When NH4Br (P-43m) (element: N, hole: whole) is calculated with r2SCAN, with a whole hole, the energy of the first inflection in the nitrogen K-edge XANES in the full core-hole (FCH) approximation is 405.1 eV, the full-core-hole first-peak position in N 1s XAS is 405.5 eV, the σ_abs at the first N K-edge XAS peak (FCH) is 7.723 Mb and the energy of the strongest N K-edge peak (full core hole) is 405.5 eV. We ran HSE on CuIn2PSe2 (I-4m2) and found that its theoretical energy gap is 0.78 eV. We ran r²SCAN on KYMg4Se4S2 (P-3m1) (temperature: 300) and found that its κph ∥ c (300 K, BTE, r2SCAN) is 2.31 W m-1 K-1. We ran r²SCAN on Mg2W3O8 (P6_3mc) (remark: with spin-orbit coupling) and found that its energy relative to competing phases is 31 meV/atom. When CuBS2 (P-4m2) is calculated with r²SCAN, the rigidity modulus is 68 GPa and the Young's modulus is 171 GPa. When HfCl2 (P6_3/mmc) (temperature: 300) is calculated with r2SCAN+rVV10, the highest principal lattice thermal conductivity (LTC) at 300 K from an r2SCAN phonon BTE calculation is 66.91 W m-1 K-1, the isotropic average of the lattice thermal conductivity tensor at 300 K without isotopic disorder (phonon Boltzmann equation, r2SCAN meta-GGA) is 49.38 W m-1 K-1, the Γ_4ph/Γ_total of heat-carrying phonons at 300 K (r2SCAN, BTE) is 7.0 %, the phonon mean free path at which the normalized cumulative κL reaches 0.5 (BTE with r2SCAN, T = 300 K) is 142.4 nm, the aa component of the lattice thermal conductivity tensor at 300 K (BTE with r2SCAN force constants) is 66.91 W m-1 K-1 and the b-axis lattice thermal conductivity at 300 K from the Boltzmann transport equation with r2SCAN is 66.91 W m-1 K-1. We ran isotropic Eliashberg theory in r2SCAN on Zr3Zn (Pm-3n) (spin-orbit: if heavy) and found that its superconducting critical temperature Tc from the isotropic Eliashberg equations is 3.6 K. We ran r2SCAN+rVV10 on WSeS (Cm) and found that its heat of formation is -0.77 eV per atom.